{"formula": "rearranged form of amorphous SiO2 with OH", "case": "recoil ejection of OH from the surface, OH with 1 O-Si bond to the surface given 7.304 eV of translational energy straight out along the normal, its O starting 0.31 Å under the highest atom, single run in a 1.45 nm² cell at 0 K", "xc": "r²SCAN molecular dynamics", "remark": "a learned potential made the glass", "peak restoring force F_max on OH [eV/Å]": 4.80, "OH rise at max. force [angstrom]": 0.53, "OH exit angle relative to the normal as it clears the surface [degrees]": 32, "translational kinetic energy of OH parallel to the surface at the moment of escape [eV]": 0.19, "internal kinetic energy E_kin,int of OH on clearing the surface [eV]": 0.00, "lattice kinetic energy as the departing OH clears the slab [eV]": 0.38}